Computed values

With HSE06, we obtain for TlKRb2Br4 (#10) a min. optical phonon freq. at Γ (imag. as negative) of 30.52 cm^-1. Calculations on GaMnGe (#69) with PBEsol yield a DOS near EF (about ±0.4 eV) of 0.574 states/eV per atom, a spin polarisation in the vicinity of the Fermi level of -42.32 % and a largest local spin magnetic moment μ_spin of 1.728 μB. In the lab, GaMnGe (Cu2Sb type, P4/nmm) shows an ordered moment of 1.66 μB (for Mn, M(I) site). With r2SCAN, we obtain for Al8CoFeTi2 (#139) an enthalpy of formation of -0.31 eV atom⁻¹. Calculations on Pb3GeSe4 (R-3m) with r2SCAN (remark: doubtful) yield an electron effective mass m* of 0.15 m_e.